Computed values

alpha-BiFeO3
functional: revPBE
remark: not the ground state; doubtful
formation enthalpy: -1.10 eV atom⁻¹

Pt2Al3 (P-3m1)
functional: PBEsol
remark: without LO-TO splitting
highest optical phonon frequency at Γ: 357 cm^-1

zincblende GaN (F-43m), under uniaxial strain of -1.5% in the [111] direction
functional: PET-MAD-S 1.6 (machine-learned potential)
ΔE vs. the undeformed cell: 2.999 meV per atom
longitudinal stress in uniaxial tension (+) or compression (−): -5.650 GPa

WZrS2Te2 (P-6m2)
functional: rVV10
average volume per atom: 23.5 Å³/atom